Computed values

| compound | space group | case | method | remark | ε$_{s}$ |
|---|---|---|---|---|---|
| lithium sulfide (Li$_{2}$S) | Pnma | -0.5% biaxial strain in the (100) plane | DFT (PBEsol) | - | 13.2 |
| Li$_{2}$TlPO$_{4}$ | I-42m | - | GAM | - | 17.7 |
| MgCd$_{2}$S$_{2}$Te | Imm2 | - | DFT (PBEsol) | doubtful | 9.5 |
| Cs$_{6}$Au$_{2}$I$_{3}$Br | C2 | - | DFT (PBEsol) | - | 6.3 |
| Rb$_{3}$HCl$_{2}$ | P-3m1 | - | r2SCAN meta-GGA | - | 5.7 |
| ZnIn$_{2}$GeO$_{6}$ | R-3 | - | DFT (PBEsol) | - | 18.9 |
| barium scandium gallium telluride (BaScGaTe$_{4}$) | P-42m | - | DFT (PBEsol) | - | 11.8 |
| K$_{2}$CaIBr$_{3}$ | Cm | - | r2SCAN meta-GGA | - | 7.0 |
| MgGeN$_{2}$ | I-42d | - | DFT (PBEsol) | - | 9.3 |
| Ba2InO3Cl | P4/nmm | - | r²SCAN+D3(BJ) | - | 18.2 |
| MgPbSSe | C2/m | - | DFT (PBEsol) | doubtful | 40.9 |
| GaAl$_{4}$PAs$_{4}$ | Imm2 | at 6 GPa | DFT (PBEsol) | doubtful | 11.3 |
| Cd$_{2}$SiS$_{4}$ | I-42m | on the lattice of Hg2SiS4 | DFT (PBEsol) | - | 9.1 |
| ZnGeN$_{2}$ | R-3m | - | DFT (PBEsol) | doubtful | 58.5 |
| rubidium silver rhodium hydride (Rb$_{2}$AgRhH$_{6}$) | P-3m1 | -3% biaxial strain in the (0001) plane | DFT (PBEsol) | - | 8.3 |
| CaMg3C6 | Pm | - | r2SCAN meta-GGA | - | 10.9 |